Simulation summary

Vacancy-assisted lanthanum migration in Pd2Si (P-62m, no. 189) (substituting for Pd, as a complex with a vacant Pd site) was studied in optB86b-vdW on r²SCAN geometries (remark: not checked against measurements; the whole cell distorts, so it may depend on the cell's size; activation energies built on it missed their lab check), where its migration barrier within the (001) plane equals 1.43 eV, its upper bound on the 3D migration barrier equals 2.50 eV and its highest transition-state energy among the impurity hops, referenced to the ground-state impurity–vacancy complex equals 1.30 eV.

Within r2SCAN, vacancy-assisted cadmium migration in NbAl3 (I4/mmm, no. 139) (substituting for Al, as a complex with a vacant Al site) (remark: not checked against measurements; activation energies built on it missed their lab check) is found to have a migration barrier within the (001) plane of 1.05 eV, an upper bound on the 3D migration barrier of 1.45 eV and a highest transition-state energy among the impurity hops, referenced to the ground-state impurity–vacancy complex of 1.05 eV.

Interstitial nickel (Ni_i) diffusion in NbC (Fm-3m, no. 225) was studied in RPBE on r²SCAN geometries (remark: not checked against measurements; the ideal crystal is unstable in this method), where its 3D migration barrier equals 2.42 eV and its solution energy at the highest saddle point, relative to bulk Ni equals 6.26 eV.

Ge migration by the vacancy mechanism in ZrN (Fm-3m) (on N's site, paired with a vacancy of N) was studied in PBEsol on r²SCAN geometries (remark: not checked against measurements; activation energies built on it missed their lab check), where its 3D migration barrier equals 3.46 eV and its highest transition-state energy among the impurity hops, referenced to the ground-state impurity–vacancy complex equals 3.40 eV.

Within PBEsol on r²SCAN geometries, interstitial nickel (Ni_i) diffusion in Nb4N3 (I4/mmm, no. 139) (remark: not checked against measurements; a lower path may be missing) is found to have a migration barrier within the (001) plane of 3.70 eV, an upper bound on the 3D migration barrier of 4.61 eV and a solution energy at the highest saddle point, relative to bulk Ni of 5.60 eV.

Within r2SCAN, interstitial zinc (Zn_i) diffusion in cubic BAs (path: the lowest for long-range travel, charge +2) (remark: not checked against measurements) is found to have a migration barrier E_m of 1.44 eV, a migration volume (positive if pressure raises the barrier) of 2.8 Å3, a slope of migration energy vs. tensile biaxial strain in the (001) plane of -38 meV/%, a lowest (signed) strain coefficient of the migration energy among orientations, under uniaxial tension along [110] of -46 meV/% and a maximum strain derivative of the migration barrier over orientations, uniaxial stress along [110] (tensile strain positive) of 9 meV/%.

Interstitial nickel (Ni_i) diffusion in RhSi (Pnma, no. 62) (cell setting with b < a < c) was studied in PBEsol on r²SCAN geometries (remark: not checked against measurements), where its migration barrier E_m (∥ [010]) equals 1.65 eV, its 3D migration barrier equals 2.60 eV and its solution energy at the highest saddle point, relative to bulk Ni equals 2.92 eV.

Within PBEsol on r²SCAN geometries, vacancy-assisted silver migration in MoP (P-6m2, no. 187) (substituting for P, as a complex with a vacant P site) (remark: not checked against measurements; activation energies built on it missed their lab check) is found to have a migration barrier within the (001) plane of 1.78 eV, an upper bound on the 3D migration barrier of 4.50 eV and a highest transition-state energy among the impurity hops, referenced to the ground-state impurity–vacancy complex of 1.56 eV.

Within RPBE on r²SCAN geometries, Fe migration by the vacancy mechanism in TiSi2 (Cmcm) (on Ti's site, paired with a vacancy of Ti, axes a < c < b) (remark: not checked against measurements; an upper bound; activation energies built on it missed their lab check) is found to have a migration barrier E_m (∥ [100]) of 3.66 eV, an in-plane (010) migration barrier, upper bound of 4.07 eV and a highest transition-state energy among the impurity hops, referenced to the ground-state impurity–vacancy complex of 2.60 eV.

Within PBEsol, diffusion of the pair of substitutional Cl and a vacancy on Ir sites along the Σ5 (310)[001] symmetric tilt grain boundary in CsCl-type IrAl (remark: not checked against measurements; a lower path may exist) is found to have a ΔE_m ([001]) of 2.60 eV.

Ta migration by the vacancy mechanism in Ti2AlN (P63/mmc) (on Al's site, paired with a vacancy of Al) was studied in r2SCAN (remark: not checked against measurements; activation energies built on it missed their lab check), where its migration barrier within the (001) plane equals 1.05 eV and its highest transition-state energy among the impurity hops, referenced to the ground-state impurity–vacancy complex equals 1.05 eV.

Within r2SCAN, diffusion of the interstitial H in bulk NiSi2 (remark: this method missed its lab check) is found to have a migration activation energy of 0.28 eV.

Within PBEsol, In migration by the vacancy mechanism in cubic Y2O3 (Ia-3) (path: the lowest for long-range travel, on Y's site, paired with a vacancy of Y, charge -3) (remark: not checked against measurements) is found to have a migration barrier E_m of 2.37 eV.

diffusion of the pair of substitutional As and a vacancy on Si sites along the coincidence interface of C54 TiSi2(001) with Si-terminated 3C-SiC(111) (interface built from 3 and 7 surface cells respectively, rotated 10.7° relative to each other, SiC strain components 1.6% and 1%, shortest cell edge a and longest c) was studied in RPBE (remark: the same calculation in r2SCAN missed its lab check; an idealized interface), where its ΔE_m ([110]) equals 1.84 eV, its migration barrier in the plane, perpendicular to [110] equals 1.84 eV, its excess migration barrier over bulk for the easiest direction equals 1.14 eV and its migration barrier in the easiest direction minus the bulk's, plus the segregation energy equals -0.78 eV.

diffusion of the interstitial O along the coincidence interface of C54 TiSi2(001) with Ti-terminated TiN(111) (interface built from 7 and 19 surface cells respectively, rotated 4.2° relative to each other, TiN strain components -3.1% and -3.6%, shortest cell edge a and longest c) was studied in RPBE (remark: the same calculation in r2SCAN missed its lab check; an idealized interface; the host has moments that may be an artifact; not relaxed in its magnetic state; the interface was relaxed in a higher electronic state), where its ΔE_m ([110]) equals 1.65 eV, its migration barrier in the plane, perpendicular to [110] equals 1.65 eV, its excess migration barrier over bulk for the easiest direction equals 1.30 eV and its migration barrier in the easiest direction minus the bulk's, plus the segregation energy equals -1.29 eV.

Within PBEsol, diffusion of the interstitial C along the coincidence interface of NiAl(110) with Ta-terminated WC-type TaN(0001) (coincidence-site match of 13:20 surface cells, θ = 16.1°, TaN strain 1.5%, -0.6%) (remark: the same calculation in r2SCAN missed its lab check; an idealized interface) is found to have a ΔE_m ([001]) of 1.50 eV, a ΔE_m ([1-10]) of 1.50 eV, an excess migration barrier over bulk for the easiest direction of 1.08 eV and a migration barrier in the easiest direction minus the bulk's, plus the segregation energy of -1.90 eV.

Within RPBE on r²SCAN geometries, vacancy-assisted calcium migration in Ta (Im-3m, no. 229) (substituting for Ta, as a complex with a vacant Ta site) (remark: not checked against measurements) is found to have a 3D migration barrier of 0.92 eV and a highest transition-state energy among the impurity hops, referenced to the ground-state impurity–vacancy complex of 0.12 eV.

Within RPBE, diffusion of H on interstitial sites along the (111) twin boundary in NiSi of MnP type (remark: not checked against measurements) is found to have a ΔE_m ([1-10]) of 0.82 eV, a migration barrier in the plane, perpendicular to [1-10] of 0.82 eV, an excess migration barrier over bulk for the easiest direction of 0.56 eV and a migration barrier in the easiest direction minus the bulk's, plus the segregation energy of -0.15 eV.

diffusion of the pair of substitutional W and a vacancy on Al sites in bulk L12 Al3Sc was studied in PBEsol (remark: not checked against measurements), where its migration activation energy equals 2.22 eV.

Interstitial tin (Sn_i) diffusion in NbB2 (P6/mmm, no. 191) was studied in RPBE on r²SCAN geometries (remark: not checked against measurements), where its migration barrier within the (001) plane equals 2.02 eV, its upper bound on the 3D migration barrier equals 4.66 eV, its solution energy at the highest saddle point, relative to bulk Sn equals 14.60 eV, its energy of the true interstitial relative to the lowest-energy configuration, in which it occupies a host site equals 0.57 eV and its activation energy for migration as a true interstitial, with no stop on a host atom's site equals 4.19 eV.

Within r2SCAN, diffusion of the pair of substitutional Cl and a vacancy on Si sites along the coincidence interface of tetragonal MoSi2(110) with N-terminated TiN(111) (matched at 4:9 surface cells, rotated by 0.1°, TiN strained by 0.9% and 0.6%) (remark: this method missed its lab check; an idealized interface) is found to have a ΔE_m ([-111]) of 2.55 eV, a migration barrier in the plane, perpendicular to [-111] of 2.55 eV, an excess migration barrier over bulk for the easiest direction of 1.03 eV and a migration barrier in the easiest direction minus the bulk's, plus the segregation energy of -2.00 eV.

diffusion of the pair of substitutional Sb and a vacancy on Si sites along the (114)[1-10] symmetric tilt grain boundary in C11b MoSi2 was studied in RPBE (remark: not checked against measurements), where its ΔE_m ([1-10]) equals 3.24 eV, its ΔE_m ([22-1]) equals 4.04 eV, its excess migration barrier over bulk for the easiest direction equals 2.36 eV and its migration barrier in the easiest direction minus the bulk's, plus the segregation energy equals -0.73 eV.

Interstitial platinum (Pt_i) diffusion in ZrC (Fm-3m, no. 225) was studied in PBEsol on r²SCAN geometries (remark: not checked against measurements), where its 3D migration barrier equals 2.71 eV, its solution energy at the highest saddle point, relative to bulk Pt equals 8.54 eV, its energy of the true interstitial relative to the lowest-energy configuration, in which it occupies a host site equals 2.37 eV and its activation energy for migration as a true interstitial, with no stop on a host atom's site equals 0.35 eV.

Vacancy-assisted scandium migration in TiAl3 (I4/mmm, no. 139) (substituting for Al, as a complex with a vacant Al site) was studied in optB86b-vdW on r²SCAN geometries (remark: not checked against measurements; an upper bound; activation energies built on it missed their lab check), where its migration barrier within the (001) plane equals 1.68 eV, its upper bound on the 3D migration barrier equals 2.26 eV and its highest transition-state energy among the impurity hops, referenced to the ground-state impurity–vacancy complex equals 0.85 eV.

Vacancy-assisted indium migration in HfC (Fm-3m, no. 225) (substituting for Hf, as a complex with a vacant Hf site) was studied in RPBE on r²SCAN geometries (remark: not checked against measurements; a lower resting form isn't counted; a lower path may be missing; activation energies built on it missed their lab check), where its 3D migration barrier equals 4.93 eV and its highest transition-state energy among the impurity hops, referenced to the ground-state impurity–vacancy complex equals 2.91 eV.

diffusion of the pair of substitutional S and a vacancy on Si sites along the coincidence interface of C54 TiSi2(001) with Ru(0001) (matched at 1:3 surface cells, rotated by 29.9°, Ru strained by 2% and 1.4%, with a the shortest axis and c the longest) was studied in RPBE (remark: the same calculation in r2SCAN missed its lab check; an idealized interface), where its ΔE_m ([110]) equals 0.46 eV, its migration barrier in the plane, perpendicular to [110] equals 0.46 eV, its excess migration barrier over bulk for the easiest direction equals -0.43 eV and its migration barrier in the easiest direction minus the bulk's, plus the segregation energy equals -0.71 eV.

Interstitial iridium (Ir_i) diffusion in TiB2 (P6/mmm, no. 191) was studied in PBEsol on r²SCAN geometries (remark: not checked against measurements), where its migration barrier within the (001) plane equals 1.72 eV, its upper bound on the 3D migration barrier equals 2.84 eV, its energy of the true interstitial relative to the lowest-energy configuration, in which it occupies a host site equals 1.30 eV and its activation energy for migration as a true interstitial, with no stop on a host atom's site equals 0.43 eV.

Vacancy-assisted cadmium migration in PtAl2 (Fm-3m, no. 225) (substituting for Al, as a complex with a vacant Al site) was studied in RPBE on r²SCAN geometries (remark: not checked against measurements; activation energies built on it missed their lab check), where its 3D migration barrier equals 0.87 eV and its highest transition-state energy among the impurity hops, referenced to the ground-state impurity–vacancy complex equals 0.45 eV.

diffusion of the interstitial N along the coincidence interface of NiAl(110) with N-terminated wurtzite AlN(000-1) (coincidence-site match of 8:11 surface cells, θ = 12.4°, AlN strain 3.7%, -2.7%) was studied in PBEsol (remark: the same calculation in r2SCAN missed its lab check; an idealized interface), where its ΔE_m ([001]) equals 1.90 eV, its ΔE_m ([1-10]) equals 1.90 eV, its excess migration barrier over bulk for the easiest direction equals 1.39 eV and its migration barrier in the easiest direction minus the bulk's, plus the segregation energy equals -0.63 eV.

Vacancy-assisted silver migration in OsAl (Pm-3m, no. 221) (substituting for Al, as a complex with a vacant Al site) was studied in RPBE on r²SCAN geometries (remark: not checked against measurements; an upper bound; activation energies built on it missed their lab check), where its 3D migration barrier equals 2.95 eV and its highest transition-state energy among the impurity hops, referenced to the ground-state impurity–vacancy complex equals 0.77 eV.

Within RPBE on r²SCAN geometries, interstitial copper (Cu_i) diffusion in TaN (P-6m2, no. 187) (remark: not checked against measurements; a lower path may be missing) is found to have a migration barrier within the (001) plane of 3.43 eV and an upper bound on the 3D migration barrier of 4.70 eV.

Interstitial gold (Au_i) diffusion in cubic ZnS (path: the lowest for long-range travel, charge +1) was studied in r2SCAN (remark: not checked against measurements), where its migration barrier E_m equals 0.74 eV, its migration volume (positive if pressure raises the barrier) equals -4.8 Å3, its strain derivative of the migration barrier for biaxial strain in the (001) plane (tensile positive), minimum over orientations equals 10 meV/%, its dE_m/dε for in-plane biaxial strain, (001) plane (ε > 0 in tension, max. over orientations) equals 23 meV/%, its lowest (signed) strain coefficient of the migration energy among orientations, under uniaxial tension along [110] equals -37 meV/% and its maximum strain derivative of the migration barrier over orientations, uniaxial stress along [110] (tensile strain positive) equals 48 meV/%.